When substitutional W on the Ga site plus added F near the a-SiO2/a-InGaZnO4 heterointerface (interface model 2) (depth in a-InGaZnO4 = 4.0 Å, relative to interface 1) is calculated with HSE06 hybrid DFT (remark: one site in one model; includes a wider rearrangement of the stack; an unsure charge correction; not checked against measurements), the energy released on binding a free F atom, with the Fermi level at the valence-band maximum of amorphous InGaZnO4 is 1.70 eV, the E_b(F) at E_F = midgap of a-InGaZnO4 (vs. free F atom, E_b > 0 means bound) is 3.01 eV and the binding energy E_b referenced to an isolated F atom, positive for a bound state, for the Fermi level at the conduction band minimum of amorphous InGaZnO4 is 4.32 eV.